Simulation summary

Formula  Symmetry  System  Functional  Remark  Result
Sr6AgIn  I4/mmm  +1.5% uniaxial strain along [110]  AM05  -  D(E) averaged from about 0.2 eV below to about 0.2 eV above EF 0.929 states/eV per atom
NbMn2Te6  C2/m, no. 12  (010)-plane biaxial strain: +1.6%, cell clamped out of plane  rVV10  -  D(E) averaged from about 0.2 eV below to about 0.2 eV above EF 0.506 states/eV per atom; near-EF spin polarization -36.84 %; maximum atom-resolved spin moment 2.686 Bohr magnetons; energy relative to the unstrained structure 2.806 meV/atom; mean in-plane normal stress in the tension-positive convention 0.968 GPa
Au2GeSe3  Cmc2_1, no. 36  -  PET-MAD-S 1.6 (machine-learned potential)  doubtful: it relaxed to a cell whose proportions differ from the given one's by over 8%  lowest q = 0 optical phonon frequency ν_opt (minus sign if imaginary) 32.14 cm⁻¹
NbTa2Pt2Al4  C222  at 4 GPa  SG4  -  volume 15.7 Å3/atom